First-principles data

m-hafnium oxide, Tc atom occupying a Hf lattice site, charge -1, spin 1, about C1 symmetry, nucleus: Hf with 7 O at 2.04 to 2.24 Å, 3.33 Å from the atom with the most spin
functional: DD-PBE0 on HSE06 geometries
remark: hardly checked against measurements for such a metal; the isotropic part lacks core polarization
isotropic component of the ¹⁷⁷Hf hyperfine tensor: 5.85 MHz
axial part (A∥ − A_iso)/2 of the ¹⁷⁷Hf hyperfine tensor: 0.32 MHz